formula & symmetry & case & method & DOS within ~0.2 eV of EF [states/eV per atom] \\
\hline
WNbS2Se2 & No. 187 & at the lattice parameters of WVS2Se2 & r2SCAN+D3(BJ) & 0.459 \\